Simulation summary

CaRuO4 in P-1 by r2SCAN (remark: without LO-TO splitting) => highest zone-center phonon 840 cm-1
Ca2Sb2O7 in Imma by r2SCAN (remark: without LO-TO splitting) => highest zone-center phonon 841 cm-1
pyrochlore Sc2Mn2O7 by r2SCAN+U (remark: without LO-TO splitting) => highest zone-center phonon 783 cm-1
SrNa4Si3O9 in R32 by r2SCAN (remark: has imaginary modes; without LO-TO splitting) => highest zone-center phonon 1070 cm-1